rev-vdW-DF2 gives MoO2Cl2 adsorbed on Mo(321) precovered with 16.2 B per nm² (1.11 nm² cell) (remark: it may split as it lands; the search may have missed a lower arrangement of the layer) a largest Mo-O bond length inside the adsorbate of 1.94 Å.